Computed values

## K2O4Zn3 [C2/c, monoclinic]
r²SCAN results
rms displacement along one axis at 298 K (K): 0.124 Å
rms displacement along one axis at 298 K (Zn): 0.091 Å
rms displacement along one axis at 298 K (O): 0.099 Å